Computed values

At the r2SCAN level, trigonal FeMo3Al2 (space group #156) (remark: not the ground state) shows a ρ_calc of 7.492 g/cm³, an average nearest-neighbor distance of 2.621 Å, a cell length a of 4.340 Å, a cell parameter along the c axis of 5.403 Å, an average distance from Fe to its 14 nearest neighbors of 2.860 Å and an average distance from Mo to its 14 nearest neighbors of 2.858 Å.